Computed values

crystal & space group & system & functional & remark & result \\
\hline
monoclinic Hf0.5Zr0.5O2, space group P21/c & - & epitaxially strained to the (011) plane of the polar phase at +3% biaxial strain, in its own lowest-energy orientation, single Hf16Zr16O64 SQS & PBEsol & not checked against measurements & shortest pseudocubic lattice parameter 4.904 Å; pseudocubic lattice parameter bpc, with apc ≤ bpc ≤ cpc 5.052 Å; longest cell edge in the pseudocubic setting 5.400 Å \\
Si & Fd-3m & ordered substitutional alloy with Ge occupying 1/2 of the Si sites, electrically neutral F-43m cell of SiGe, tensile test along [111], fully relaxed apart from the imposed strain & r²SCAN & - & volumetric strain at a tensile strain of 1% 0.7 %; volumetric strain at a tensile strain of 2.5% 1.8 %; volumetric strain at a tensile strain of 5% 3.7 %; volumetric strain at a tensile strain of 7.5% 5.7 %; volumetric strain at a tensile strain of 10% 7.9 %; volumetric strain at a tensile strain of 12.5% 10.1 % \\
aqueous cleavage of the As-O bond of As(OH)2-OAs(OH)2 (a cluster model of the native oxide of a III-V compound of As) by HCl & - & 3 extra explicit H2O, [preassociated etchant] = 1 M, direct route, no adduct & LC-ωPBE-D3(BJ)/SMD//B3LYP-D4 & this method missed its lab check; the change with temperature is unreliable & per-bond log10 TST rate (rate in s⁻¹) for 1 M preassociated etchant at T = 80 °C 3.3 \\
C15b ZrCu5 & - & r2SCAN lattice parameters and atomic positions & PBEsol + Boltzmann transport with a constant mean free path & the same calculation in r2SCAN missed its lab check; the mean Hall coefficient's sign depends on the scattering that is assumed & low-field ordinary Hall constant at 295 K (positive if hole-like) 0.737 ×10⁻¹⁰ m³/C \\
m-phase ZrO2 (P21/c) containing germanium at 3.12% and titanium at 3.12% of all cations & - & unstressed, disorder represented by a single Zr30GeTiO64 quasirandom cell & HSE06 & not checked against measurements & ε∞ (mean) 4.53 \\
4H-SiC & P63mc & interstitial Ti, 4H polytype, charge +2, spin 1, about C3v symmetry, nucleus: C with 4 Si at 1.87 to 2.05 Å and 1 Ti at 2.09 Å, 2.09 Å from the atom with the most spin, mean of 3 alike & PBEsol on HSE06 geometries & - & isotropic HFCC for ¹³C -2.47 MHz; b(¹³C) (where A∥ = a + 2b) -1.48 MHz; atomic spin population (Voronoi partitioning) 0.099 electrons \\
vapor-phase conversion of Al(CH3)3 to Al(CH3CH(CH3)O)(CH3)2 by protonolysis with CH3CH(CH3)OH (byproduct CH4) & - & - & ωB97X-D3(BJ) & - & entropy of activation at 298 K and 1 bar (singlet pathway, from separated reactants) -179.3 J/(mol K); ZPVE term in the enthalpy barrier for the singlet channel with respect to infinitely separated reactants -2.4 kJ/mol \\
adlayer of Me-amd on Si-terminated CoSi2(111) & - & 1.49 nm² cell, Me-amd: N,N'-dimethylacetamidinate & rev-vdW-DF2 & - & Φ at 0.7 adsorbates per nm² 4.08 eV; average Bader charge per adsorbate at a coverage of 0.7 nm⁻² -0.64 e; Φ at 1.3 adsorbates per nm² 3.23 eV; average Bader charge per adsorbate at a coverage of 1.3 nm⁻² -0.75 e; Φ at 2.0 adsorbates per nm² 2.73 eV; average Bader charge per adsorbate at a coverage of 2.0 nm⁻² -0.77 e \\
amorphous InGaZnO_x (In/Ga/Zn molar ratio 2/3/1) & - & In atom (bonded to 5 O; 2.50 Å from the defect) at interstitial H (charge -1; as a hydroxyl; nearest metals Zn at 2.4 Å, In at 2.5 Å, In at 2.5 Å, In at 2.6 Å and In at 2.9 Å) & HSE06 on r2SCAN geometries & such values missed their lab check, which had only other elements; a learned potential made the glass; metals trap two of the electrons, and in HSE06 such forms are almost never as stable as charge +1; includes a lasting rearrangement of the glass & ¹¹⁵In C_Q 124 MHz \\
gaseous SbHCl2 & - & name: dichlorohydridoantimony & binary-encounter-Bethe (BEB) theory on Hartree-Fock orbitals with an ωB97M-V threshold & not checked against measurements & rate coefficient for ionization by electron impact (Maxwell–Boltzmann distribution, k_BT_e = 2 eV) 2.5e-16 m³/s; rate coefficient for ionization by electron impact (Maxwell–Boltzmann distribution, k_BT_e = 3 eV) 2.2e-15 m³/s; rate coefficient for ionization by electron impact (Maxwell–Boltzmann distribution, k_BT_e = 5 eV) 1.5e-14 m³/s; rate coefficient for ionization by electron impact (Maxwell–Boltzmann distribution, k_BT_e = 10 eV) 8e-14 m³/s \\
bare AlN(10-10) & - & C atom (bonded to 3 H and Al, and to Al of the surface) of intact adsorbed AlMe2Cl, coverage 1.08 per nm² & r2SCAN on r2SCAN+rVV10 geometries & at best metastable, as a reacted form is lower & Bader atomic charge q(C) in the electronic ground state -0.87 e; QTAIM charge of C in the presence of the core hole, including the hole's charge -1.46 e; gain in QTAIM electron population of the adsorbate due to the core hole (exaggerates the charge transfer) 0.17 \\
gas-phase negative ion formation via e⁻ + WClBr → WCl + Br⁻ & - & - & B2GP-PLYP-D3(BJ)//ωB97X-D3(BJ) & not checked against measurements; a ground state's spin is unsure & thermodynamic threshold energy at 0 K 0.78 eV \\
clean (111) surface of rhodium & - & O atom (in OS; bonded to S) of reacted SOCl2 (split into OS (on Rh) and 2 × Cl (on Rh)), areal coverage of 1.01 per square nanometer & RPBE ΔSCF on r2SCAN+rVV10 geometries & not checked against measurements; other products may be lower & O 1s binding energy plus the adsorbate-free surface's work function minus the 1s binding energy of O bonded to S in gaseous SOCl2 -4.13 eV \\
hydrogenated amorphous carbon (a-C:H, 36 at.% H, C96H54 cell) & - & one He atom, bottleneck of one cell, d(center–nearest atom) = 1.68 Å in the unperturbed host, guest–host d_min = 1.77 Å for He···H & r2SCAN+rVV10 & the glass is a bond-switching model & hop distance over the barrier 3.5 Å; largest net host-atom displacement for the hop across the barrier 0.4 Å; ΔE‡ for that one hop from the shallower to the deeper site (coarser settings) 0.17 eV; ΔE‡ for that one hop from the deeper to the shallower site (coarser settings) 0.46 eV \\
cubic diamond (C) & - & Cl(C), charge -2, spin 1/2, about Cs symmetry, nucleus: Cl with 3 C at 1.73 to 2.06 Å, part of the defect, 2.06 Å from the atom with the most spin & PBEsol on HSE06 geometries & the isotropic part lacks core polarization; in a test radical the isotropic part was over 25% off the all-electron value & isotropic part of the ³⁵Cl hyperfine interaction 267 MHz; ³⁵Cl dipolar hyperfine constant T (A∥ = a_iso + 2T) 33.6 MHz \\
Pd-for-Pt substitution in a freestanding 1T-phase PtSe2 monolayer & - & - & dielectric-dependent range-separated hybrid r2SCAN & - & preferred charge state when the Fermi level lies at the middle of the band gap 0.00 e; highest stable charge state 0.00 e; lowest stable charge state -1 e \\
clean Si(001)-(2×1) surface & - & reaction Ge2H6(g) → Ge2H5* + H* (dissociative adsorption) at neighbouring atoms of two dimers in one row (bare Ge and bare Ge), lateral cell area of 2.36 nm² & transition-state theory on rev-vdW-DF2//r2SCAN+rVV10 & r2SCAN+rVV10 missed its lab check on barriers & log10 k (s⁻¹) for barrier crossing from the adsorbed state, 800 °C 10.3; log10 k (s⁻¹) for barrier crossing from the adsorbed state, 1000 °C 10.5 \\
*CHC → *C2 + *H over Mo(321) & - & - & optB88-vdW//rev-vdW-DF2 & not checked against measurements & surface reaction energy ΔE, each adsorbate in its own cell -0.24 eV \\
H at an interstitial site in amorphous In-Ga-Zn oxide (In:Ga:Zn = 2:1:3 at. ratio) & - & 162-atom cell, configuration 3 & DD-PBE0 & a learned potential made the glass; the activation energy is too high, to judge by measurements & percolation barrier for migration, referenced to the deepest site, charge +1 1.32 eV \\
Ar + Ta system (two neutral atoms in free space) & - & lowest-lying state found, unrestricted orbitals & scalar-relativistic r2SCAN & - & mean-square total spin ⟨S²⟩ at a distance of 0.3 Å 3.76; mean-square total spin ⟨S²⟩ at a distance of 0.35 Å 3.76; mean-square total spin ⟨S²⟩ at a distance of 0.4 Å 0.78; mean-square total spin ⟨S²⟩ at a distance of 0.45 Å 0.77; mean-square total spin ⟨S²⟩ at a distance of 0.5 Å 0.77; mean-square total spin ⟨S²⟩ at a distance of 0.6 Å 3.75 \\
amorphous InGaZnO_x (In/Ga/Zn molar ratio 5/1/3) & - & O atom (of a hydroxyl; neighbours In at 2.18 Å (which has 6 O), In at 2.19 Å (6 O), In at 2.27 Å (5 O); H at 0.984 Å; 0.98 Å from the defect) at interstitial H (charge +1; as a hydroxyl; nearest metals In at 2.3 Å, In at 2.5 Å, In at 2.6 Å, Ga at 2.6 Å and In at 3.2 Å) & r²SCAN & such values missed their lab check; a learned potential made the glass & ¹⁷O quadrupolar coupling constant C_Q -4.95 MHz; η (EFG) 0.41 \\
amorphous InGaZnO_x (In/Ga/Zn molar ratio 1/3/2) & - & Zn atom (bonded to 4 O; 2.35 Å from the defect) at interstitial H (charge +1; as a hydroxyl; nearest metals Zn at 2.2 Å, Zn at 2.4 Å, Ga at 2.4 Å, Zn at 2.5 Å and Zn at 2.5 Å) & r²SCAN & not checked against measurements; a learned potential made the glass; without the cell's charged background, about 0.2 eV higher per unit of positive charge; with the core hole its sign may differ & Zn 1s binding energy shift in the initial-state approximation, relative to the Zn mean in the pristine film 0.19 eV; initial-state contribution to the Zn 1s binding energy shift, referenced to the same atom with no defect present -0.09 eV \\
methylated a-SiO2 (SiOCH model) with 2.8 Si-CH3 and 1.4 OH per nm² & - & reaction C-H* + RuO4 → C-(RuO4·H)* at a full inhibitor layer of butyltrihydroxysilane (bound by Si(nBu)(OH)3 → SiC4H11O3* + H*; 2.8 per nm²), 1.45 nm² slab cell, gas phase at 10 Pa & transition-state theory on optB88-vdW//r2SCAN+rVV10 & not checked against measurements; an unconfirmed saddle; one patch of a glass that a learned potential made; the slab may have a lower form; with estimated vibrations & log10 of the site-normalised net rate (s⁻¹) at 150 °C, parallel reactions not considered -11.1; log10 of the site-normalised net rate (s⁻¹) at 250 °C, parallel reactions not considered -9.0; log10 of the site-normalised net rate (s⁻¹) at 350 °C, parallel reactions not considered -8.0 \\
gaseous SiCl2(SMe2) & - & - & PBE0-D3(BJ) & - & total dipole moment 5.20 D; ε_HOMO -6.41 eV; calculated HOMO–LUMO gap 5.48 eV; E_ZPE 212.1 kJ/mol; standard molar entropy at 298 K 412 J/(mol K); strongest IR band position (harmonic) 444 cm^-1 \\
amorphous HfO2 with 6.7 OH/nm² & - & reaction O-[C6H11]* + Ru(EtCp)2 → O-Ru(EtCp)* + [C6H11]EtCp (Ru(EtCp)2 = bis(ethylcyclopentadienyl)ruthenium) at a full inhibitor layer of 3-hexyne (bound by hexyne + H* → C6H11*; 2.5 per nm²), 1.19 nm² slab cell, gas phase at 10 Pa & transition-state theory on r2SCAN+rVV10 & not checked against measurements; an unconfirmed saddle; one patch of a glass that a learned potential made; with estimated vibrations & log10 of the attempt frequency for reaction from the adsorbed state in s⁻¹ at 250 °C 12.5; lg(k/s⁻¹) for the reaction starting from the adsorbed state, 250 °C -22.1 \\
Si in place of Hf in the W(001)/Hf0.5Zr0.5O2 (orthorhombic)/W(001) heterostructure & - & 1.0 Å from the electrode's outer plane at interface 1, at a site bonded to 6 O, 7.5×10¹³ per cm² & r²SCAN & one site in one model; the defect moves or rebonds away from this site; includes a wider rearrangement of the stack; only its sign was checked against measurements & electron Schottky barrier shift (positive if the effective work function rises) 0.15 eV \\
CO2 adsorbed on Al-terminated θ-CuAl2(001) & - & - & detailed balance with unit sticking on optB88-vdW//rev-vdW-DF2 & the same calculation in rev-vdW-DF2 missed its lab check on binding energies & log10(kd/s⁻¹) for desorption at 200 °C 0.1; log10(kd/s⁻¹) for desorption at 300 °C 2.9; log10(kd/s⁻¹) for desorption at 400 °C 4.9 \\
MgO & - & V(Mg)–B(Mg) center, energetically preferred configuration in each charge state & r²SCAN & not checked against measurements & minimum eigenvalue of the elastic dipole tensor P(q = +1), electron chemical potential at the VBM (positive for a defect that expands the host) 0.4 eV; middle eigenvalue of the elastic dipole tensor, charge state +1, EF at the valence band maximum (positive for lattice expansion) 4.9 eV; largest eigenvalue of the defect force-dipole tensor at charge +1, with the Fermi level at the valence band edge (positive when the defect expands the lattice) 10.6 eV \\
TiCl4 adsorbed on the clean β-Ga2O3(010) surface & - & undissociated, 0.73 molecules/nm² & RPBE-D3//r2SCAN+rVV10 & not checked against measurements; partly dissociated, with a bond stretched by over 18%; the surface is metastable, as it has a lower form; a bond of the surface opens & adsorption energy, negative when adsorption is favourable -2.73 eV \\
gaseous NbOBr⁻ & - & quartet, anion of: bromooxoniobium & B2GP-PLYP-D3(BJ)//ωB97X-D3(BJ) & the doublet is spin-contaminated, so the true gap may differ much & ΔE_elec (doublet − quartet) 0.30 eV \\
the reaction Ru(EtCp)2(g) + CH3OH(g) → Ru(s) + 2 EtCpH(g) + HCHO(g) & - & EtCpH: 1-ethylcyclopentadiene & CCSD(T) with measured sublimation enthalpies & - & ΔH_rxn(298 K) 1.57 eV \\
single missing O atom in a stack of amorphous HfO2 between two Ru(0001) electrodes & - & in amorphous HfO2, 3.3 Å from the outermost electrode layer at interface 1, site with 3 Hf nearest neighbours, areal density 10.5×10¹³ cm⁻² & HSE06 & one site in one model; run without spin; not checked against measurements & formation energy at the metal gate Fermi level, chemical potential from O2 molecules 5.22 eV; O scavenging energy, site to electrode interstitial (negative if favorable) 6.29 eV; energy change on moving this site's O atom to the closer interface (negative if energetically favorable) 1.73 eV \\